Calculated properties

When an ordered monolayer of the phosphonic acid C4H11O3P (R-PO(OH)2 → RPO3H* + ½ H2, R = butyl) on clean Cu(110) (4.46 molecules per nm², 2 per cell) is calculated with rev-vdW-DF2, the number of gauche dihedrals in the tail chains is 0 per cell, the mean count of surface attachment bonds is 2.5 per molecule and the bond length ⟨r(O_mol–Cu_surf)⟩ is 2.02 Å. We ran rev-vdW-DF2 on an ordered monolayer of the amine C18H39N (R-NH2 → RNH2*, R = octadecyl) on bare Ru(0001) (5.29 molecules per nm², 1 per cell) and found that its number of gauche dihedrals in the tail chains is 0 per cell, its mean count of surface attachment bonds is 1 per molecule and its d(N_mol–Ru_surf) is 2.23 Å. When an ordered monolayer of the amine C4H11N (R-NH2 → RNH2*, R = butyl) on clean Ni(111) (3.85 molecules per nm², 1 per cell) is calculated with rev-vdW-DF2, the number of gauche dihedrals in the tail chains is 0 per cell, the mean count of surface attachment bonds is 1 per molecule and the d(N_mol–Ni_surf) is 2.04 Å. When an ordered monolayer of the amine C4H11N (R-NH2 → RNH2*, R = butyl) on clean Pd(111) (3.81 molecules per nm², 1 per cell) is calculated with rev-vdW-DF2 (remark: r2SCAN+rVV10's magnetism here may be an artefact), the number of gauche dihedrals in the tail chains is 0 per cell, the mean count of surface attachment bonds is 1 per molecule and the d(N_mol–Pd_surf) is 2.17 Å. We ran rev-vdW-DF2 on an ordered monolayer of the phosphonic acid C12H24F3O3P (R-PO(OH)2 → RPO3H* + H*, R = 12,12,12-trifluorododecyl, H* on a surface anion) on bare rutile SnO2(110) (4.66 molecules per nm², 2 per cell) (remark: sensitive to the slab's thickness; not every molecule is bonded to the surface) and found that its number of gauche dihedrals in the tail chains is 0 per cell, its mean count of surface attachment bonds is 1 per molecule and its bond length ⟨r(O_mol–Sn_surf)⟩ is 2.12 Å. When an ordered monolayer of the sulfonic acid C10H5F17O3S (R-SO3H → RSO3* + H*, R = 1H,1H,2H,2H-perfluorodecyl, H* on a surface anion) on bare rutile GeO2(110) (3.74 molecules per nm², 2 per cell) is calculated with rev-vdW-DF2 (remark: sensitive to the slab's thickness), the number of gauche dihedrals in the tail chains is 0 per cell, the mean count of surface attachment bonds is 1.5 per molecule and the bond length ⟨r(O_mol–Ge_surf)⟩ is 2.00 Å. We ran rev-vdW-DF2 on an ordered monolayer of the carboxylic acid C13H26O2 (R-COOH → RCOO* + H*, R = dodecyl, H* on a surface anion) on unfunctionalized MgO(100) (4.55 molecules per nm², 2 per cell) and found that its number of gauche dihedrals in the tail chains is 0 per cell, its mean count of surface attachment bonds is 2 per molecule and its bond length ⟨r(O_mol–Mg_surf)⟩ is 2.05 Å. We ran rev-vdW-DF2 on an ordered monolayer of the carboxylic acid C12H24O3 (R-COOH → RCOO* + ½ H2, R = 11-hydroxyundecyl) on clean Ag(111) (3.97 molecules per nm², 2 per cell) and found that its number of gauche dihedrals in the tail chains is 0 per cell, its mean count of surface attachment bonds is 2.5 per molecule and its bond length ⟨r(O_mol–Ag_surf)⟩ is 2.33 Å. When an ordered monolayer of the thiol C10H5F17S (R-SH → RS* + ½ H2, R = 1H,1H,2H,2H-perfluorodecyl) on unfunctionalized NiAl(110) (3.46 molecules per nm², 2 per cell) is calculated with rev-vdW-DF2, the number of gauche dihedrals in the tail chains is 0 per cell, the mean count of surface attachment bonds is 3 per molecule, the bond length ⟨r(S_mol–Ni_surf)⟩ is 2.25 Å and the bond length ⟨r(S_mol–Al_surf)⟩ is 2.46 Å. We ran rev-vdW-DF2 on an ordered monolayer of the phosphonic acid C11H23O3P (R-PO(OH)2 → RPO3H* + ½ H2, R = undec-10-enyl) on unfunctionalized TiN(100) (3.2 molecules per nm², 2 per cell) and found that its number of gauche dihedrals in the tail chains is 0 per cell, its mean count of surface attachment bonds is 2 per molecule and its bond length ⟨r(O_mol–Ti_surf)⟩ is 2.08 Å. We ran rev-vdW-DF2 on an ordered monolayer of the phosphonic acid C11H23O3P (R-PO(OH)2 → RPO3H* + H*, R = undec-10-enyl, H* on a surface anion) on (001) face of bare monoclinic HfO2 (2.53 molecules per nm², 2 per cell) (remark: protons moved, so the layer isn't quite the equation's product; includes a rearrangement of the surface) and found that its number of gauche dihedrals in the tail chains is 0 per cell, its mean count of surface attachment bonds is 4 per molecule and its bond length ⟨r(O_mol–Hf_surf)⟩ is 2.25 Å. We ran rev-vdW-DF2 on an ordered monolayer of the amine C18H39N (R-NH2 → RNH2*, R = octadecyl) on unfunctionalized RuO2(110) (3.4 molecules per nm², 2 per cell) (remark: r2SCAN+rVV10's magnetism here may be an artefact; without spin, though the layer may be magnetic) and found that its number of gauche dihedrals in the tail chains is 0 per cell, its mean count of surface attachment bonds is 1 per molecule and its bond length ⟨r(N_mol–Ru_surf)⟩ is 2.19 Å. When an ordered monolayer of the thiol C11H25NS (R-SH → RS* + H*, R = 11-aminoundecyl, H* on a surface anion) on bare wurtzite ZnO(10-10) (4.47 molecules per nm², 3 per cell) is calculated with rev-vdW-DF2, the number of gauche dihedrals in the tail chains is 0 per cell, the mean count of surface attachment bonds is 1.33 per molecule and the bond length ⟨r(S_mol–Zn_surf)⟩ is 2.32 Å. When an ordered monolayer of the phosphonic acid C11H25O3P (R-PO(OH)2 → RPO3H* + ½ H2, R = undecyl) on clean Rh(111) (4.6 molecules per nm², 2 per cell) is calculated with rev-vdW-DF2, the number of gauche dihedrals in the tail chains is 0 per cell, the mean count of surface attachment bonds is 2 per molecule and the bond length ⟨r(O_mol–Rh_surf)⟩ is 2.12 Å. When an ordered monolayer of the carboxylic acid C12H24O2 (R-COOH → RCOO* + H*, R = undecyl, H* on a surface anion) on bare GaN(10-10) (3.04 molecules per nm², 1 per cell) is calculated with rev-vdW-DF2, the number of gauche dihedrals in the tail chains is 0 per cell, the mean count of surface attachment bonds is 2 per molecule and the bond length ⟨r(O_mol–Ga_surf)⟩ is 2.00 Å. We ran rev-vdW-DF2 on an ordered monolayer of the phosphonic acid C12H24F3O3P (R-PO(OH)2 → RPO3H* + ½ H2, R = 12,12,12-trifluorododecyl) on clean Au(111) (3.92 molecules per nm², 2 per cell) (remark: without the herringbone reconstruction) and found that its number of gauche dihedrals in the tail chains is 0 per cell, its mean count of surface attachment bonds is 2 per molecule and its bond length ⟨r(O_mol–Au_surf)⟩ is 2.31 Å. When an ordered monolayer of the thiol C10H5F17S (R-SH → RS* + ½ H2, R = 1H,1H,2H,2H-perfluorodecyl) on bare WC(0001), ending in W (3.42 molecules per nm², 1 per cell) is calculated with rev-vdW-DF2, the number of gauche dihedrals in the tail chains is 1 per cell, the mean count of surface attachment bonds is 3 per molecule and the bond length ⟨r(S_mol–W_surf)⟩ is 2.50 Å. When an ordered monolayer of the amine C8H19N (R-NH2 → RNH2*, R = octyl) on unfunctionalized TiC(100) (5.36 molecules per nm², 1 per cell) is calculated with rev-vdW-DF2, the number of gauche dihedrals in the tail chains is 0 per cell, the mean count of surface attachment bonds is 1 per molecule and the d(N_mol–Ti_surf) is 2.36 Å.